Computed values

Calculations on FeNi7Pd2 (P2/m) with DFT-r2SCAN yield an iron 3d occupation number per atom of 6.6, an occupied Fe 3d band center relative to the Fermi level of -3.65 eV, a nickel 3d occupation number per atom of 8.8, an occupied Ni 3d band center relative to the Fermi level of -2.20 eV, a palladium 4d occupation number per atom of 9.4 and an occupied Pd 4d band center relative to the Fermi level of -3.19 eV.
With DFT-r2SCAN, we obtain for V6NiGe (Pm-3) a vanadium 3d occupation number per atom of 4.0, an occupied V 3d band center relative to the Fermi level of -1.71 eV, a nickel 3d occupation number per atom of 8.7, an occupied Ni 3d band center relative to the Fermi level of -2.66 eV, a germanium 4s occupation number per atom of 1.3 and an occupied Ge 4s band center relative to the Fermi level of -9.91 eV.
Calculations on YNi$_2$Ga$_3$ (P6/mmm) with DFT-r2SCAN yield a gallium 4p occupation number per atom of 2.4 and an occupied Ga 4p band center relative to the Fermi level of -3.75 eV.
With r2SCAN+rVV10, we obtain for PuCBr (C2/m) a plutonium 6d occupation number per atom of 2.1, a plutonium 5f occupation number per atom of 5.2, an occupied Pu 5f band center relative to the Fermi level of -1.38 eV, a carbon 2p occupation number per atom of 2.9, a bromine 4p occupation number per atom of 5.1 and an occupied Br 4p band center relative to the Fermi level of -4.08 eV.
With DFT-r2SCAN, we obtain for GeO$_2$ (Ima2) a germanium 4s occupation number per atom of 0.5, an occupied Ge 4s band center relative to the valence band maximum of -7.20 eV, a germanium 4p occupation number per atom of 0.9, an occupied Ge 4p band center relative to the valence band maximum of -3.70 eV, an oxygen 2p occupation number per atom of 5.0 and an occupied O 2p band center relative to the valence band maximum of -1.87 eV.
Calculations on Mg3Ir2Ga7 (C2/c) with DFT-r2SCAN yield an iridium 5d occupation number per atom of 8.2, an occupied Ir 5d band center relative to the Fermi level of -3.37 eV, a gallium 4s occupation number per atom of 1.2, an occupied Ga 4s band center relative to the Fermi level of -6.75 eV, a gallium 4p occupation number per atom of 2.3 and an occupied Ga 4p band center relative to the Fermi level of -3.84 eV.
With r2SCAN+rVV10, we obtain for C7H5CaNO5 (P21/c) a hydrogen 1s occupation number per atom of 0.6 and an occupied H 1s band center relative to the valence band maximum of -5.61 eV.
Calculations on pyrochlore Lu$_2$V$_2$O$_7$ with r2SCAN+U yield an oxygen 2p occupation number per atom of 4.9 and an occupied O 2p band center relative to the valence band maximum of -3.61 eV.
With r2SCAN+rVV10, we obtain for C$_8$H$_{16}$CdCl$_4$N$_6$O$_2$ (P$\bar{1}$) a nitrogen 2p occupation number per atom of 3.6, an occupied N 2p band center relative to the valence band maximum of -5.49 eV, a hydrogen 1s occupation number per atom of 0.6, an occupied H 1s band center relative to the valence band maximum of -5.88 eV, a chlorine 3p occupation number per atom of 5.7 and an occupied Cl 3p band center relative to the valence band maximum of -1.02 eV.
Calculations on 6H-Ba$_3$CaIr$_2$O$_9$ (C2/c) with DFT-r2SCAN yield a barium 5p occupation number per atom of 5.9, an occupied Ba 5p band center relative to the Fermi level of -12.14 eV, an iridium 5d occupation number per atom of 6.3, an occupied Ir 5d band center relative to the Fermi level of -4.74 eV, an oxygen 2p occupation number per atom of 5.0 and an occupied O 2p band center relative to the Fermi level of -3.49 eV.
With DFT-r2SCAN, we obtain for YAu$_2$Zn$_2$Ga$_2$ (R$\bar{3}$m) a gallium 4s occupation number per atom of 1.3, an occupied Ga 4s band center relative to the Fermi level of -6.86 eV, a gallium 4p occupation number per atom of 2.9 and an occupied Ga 4p band center relative to the Fermi level of -3.08 eV.
Calculations on Ca$_5$Au$_4$Ge (P4/mmm) with DFT-r2SCAN yield a gold 5d occupation number per atom of 9.9, an occupied Au 5d band center relative to the Fermi level of -4.73 eV, a germanium 4s occupation number per atom of 1.8, an occupied Ge 4s band center relative to the Fermi level of -8.00 eV, a germanium 4p occupation number per atom of 3.6 and an occupied Ge 4p band center relative to the Fermi level of -1.75 eV.
With r2SCAN+rVV10, we obtain for C15H8BrNS2 (P-1) a carbon 2p occupation number per atom of 2.8, an occupied C 2p band center relative to the valence band maximum of -5.40 eV, a hydrogen 1s occupation number per atom of 0.7, an occupied H 1s band center relative to the valence band maximum of -6.45 eV, a nitrogen 2p occupation number per atom of 3.5 and an occupied N 2p band center relative to the valence band maximum of -4.27 eV.
Calculations on PdCu$_3$Ga$_8$ (Pm$\bar{3}$m) with DFT-r2SCAN yield a gallium 4p occupation number per atom of 2.1 and an occupied Ga 4p band center relative to the Fermi level of -3.75 eV.
With DFT-r2SCAN, we obtain for Ca$_2$GaGe$_2$ (P4/mbm) a gallium 4s occupation number per atom of 1.3, an occupied Ga 4s band center relative to the Fermi level of -6.11 eV, a gallium 4p occupation number per atom of 2.4, an occupied Ga 4p band center relative to the Fermi level of -2.72 eV, a germanium 4s occupation number per atom of 1.5 and an occupied Ge 4s band center relative to the Fermi level of -8.38 eV.
Calculations on Ni7GeSb2P2 (I4/mmm) with DFT-r2SCAN yield an antimony 5s occupation number per atom of 1.8, an occupied Sb 5s band center relative to the Fermi level of -9.63 eV, an antimony 5p occupation number per atom of 3.3, an occupied Sb 5p band center relative to the Fermi level of -3.84 eV, a phosphorus 3p occupation number per atom of 3.7 and an occupied P 3p band center relative to the Fermi level of -4.33 eV.
Calculations on In$_2$Ga$_9$Sn (P4/mmm) with DFT-r2SCAN yield a gallium 4p occupation number per atom of 1.7, an occupied Ga 4p band center relative to the Fermi level of -4.17 eV, a tin 5s occupation number per atom of 1.4, an occupied Sn 5s band center relative to the Fermi level of -6.49 eV, a tin 5p occupation number per atom of 2.2 and an occupied Sn 5p band center relative to the Fermi level of -3.92 eV.
Calculations on BaNiIn3 (I4mm) with DFT-r2SCAN yield an indium 5p occupation number per atom of 2.3 and an occupied In 5p band center relative to the Fermi level of -2.38 eV.
With DFT-r2SCAN, we obtain for Zr$_{12}$Co$_6$In (Im$\bar{3}$) a zirconium 4d occupation number per atom of 3.1, an occupied Zr 4d band center relative to the Fermi level of -1.97 eV, a cobalt 3d occupation number per atom of 7.9, an occupied Co 3d band center relative to the Fermi level of -2.03 eV, an indium 5s occupation number per atom of 1.2 and an occupied In 5s band center relative to the Fermi level of -6.23 eV.
Calculations on CuAuSn$_2$Se$_4$ (Fmm2) with r2SCAN+rVV10 yield a tin 5p occupation number per atom of 1.9, a selenium 4p occupation number per atom of 4.5 and an occupied Se 4p band center relative to the Fermi level of -3.32 eV.
Calculations on Hf$_3$Ni$_2$IrGa$_3$ (P$\bar{6}$2m) with DFT-r2SCAN yield a hafnium 5d occupation number per atom of 3.0, an occupied Hf 5d band center relative to the Fermi level of -2.62 eV, a nickel 3d occupation number per atom of 8.8, an occupied Ni 3d band center relative to the Fermi level of -2.35 eV, an iridium 5d occupation number per atom of 8.0 and an occupied Ir 5d band center relative to the Fermi level of -3.09 eV.
With DFT-r2SCAN, we obtain for Rh$_5$CuZn$_2$B$_2$ (P4/mbm) a boron 2p occupation number per atom of 2.4 and an occupied B 2p band center relative to the Fermi level of -4.83 eV.
Calculations on SrAgPaS4 (Imma) with r2SCAN+rVV10 yield a silver 4d occupation number per atom of 9.8, an occupied Ag 4d band center relative to the valence band maximum of -3.40 eV, a protactinium 6d occupation number per atom of 2.7, a protactinium 5f occupation number per atom of 1.7, an occupied Pa 5f band center relative to the valence band maximum of -1.91 eV and a sulfur 3p occupation number per atom of 4.7.
With DFT-r2SCAN, we obtain for TiCoAs (Pnma) a titanium 3d occupation number per atom of 3.0, an occupied Ti 3d band center relative to the Fermi level of -2.32 eV, a cobalt 3d occupation number per atom of 8.0, an occupied Co 3d band center relative to the Fermi level of -1.93 eV, an arsenic 4s occupation number per atom of 1.5 and an occupied As 4s band center relative to the Fermi level of -12.73 eV.
Calculations on Mg6Rh5Ag (Cmmm) with DFT-r2SCAN yield a rhodium 4d occupation number per atom of 8.9, an occupied Rh 4d band center relative to the Fermi level of -1.71 eV, a silver 4d occupation number per atom of 9.9 and an occupied Ag 4d band center relative to the Fermi level of -5.34 eV.
Calculations on GdNi2O4 (C2/c) with r2SCAN+U yield a gadolinium 5d occupation number per atom of 1.2, an occupied Gd 5d band center relative to the valence band maximum of -3.42 eV, a gadolinium 4f occupation number per atom of 7.1, an occupied Gd 4f band center relative to the valence band maximum of -2.81 eV, a nickel 3d occupation number per atom of 8.1 and an occupied Ni 3d band center relative to the valence band maximum of -3.55 eV.
With DFT-r2SCAN, we obtain for PdPt$_2$Cu$_5$ (I4/mmm) a palladium 4d occupation number per atom of 9.5, an occupied Pd 4d band center relative to the Fermi level of -2.74 eV, a platinum 5d occupation number per atom of 9.2, an occupied Pt 5d band center relative to the Fermi level of -3.12 eV, a copper 3d occupation number per atom of 9.8 and an occupied Cu 3d band center relative to the Fermi level of -2.35 eV.
With DFT-r2SCAN, we obtain for Li$_6$UTi$_2$N$_6$ (P$\bar{3}$1m) a nitrogen 2p occupation number per atom of 4.3 and an occupied N 2p band center relative to the Fermi level of -4.04 eV.
Calculations on Sc$_2$RhAg (Fm$\bar{3}$m) with DFT-r2SCAN yield a scandium 3d occupation number per atom of 1.8, an occupied Sc 3d band center relative to the Fermi level of -2.15 eV, a rhodium 4d occupation number per atom of 8.5, an occupied Rh 4d band center relative to the Fermi level of -2.61 eV, a silver 4d occupation number per atom of 9.7 and an occupied Ag 4d band center relative to the Fermi level of -5.71 eV.
Calculations on TlIrF$_6$ (R$\bar{3}$) with DFT-r2SCAN yield a fluorine 2p occupation number per atom of 5.5 and an occupied F 2p band center relative to the valence band maximum of -4.37 eV.
Calculations on YTiB4 (P6/mmm) with DFT-r2SCAN yield an yttrium 4d occupation number per atom of 2.1, an occupied Y 4d band center relative to the Fermi level of -2.63 eV, a titanium 3d occupation number per atom of 2.8, an occupied Ti 3d band center relative to the Fermi level of -2.66 eV, a boron 2p occupation number per atom of 2.5 and an occupied B 2p band center relative to the Fermi level of -3.89 eV.
With r2SCAN+U, we obtain for Ca$_2$MnTaO$_6$ (P$\bar{1}$) a manganese 3d occupation number per atom of 4.9, an occupied Mn 3d band center relative to the valence band maximum of -3.69 eV, a tantalum 5d occupation number per atom of 2.4, an occupied Ta 5d band center relative to the valence band maximum of -4.51 eV, an oxygen 2p occupation number per atom of 5.1 and an occupied O 2p band center relative to the valence band maximum of -3.06 eV.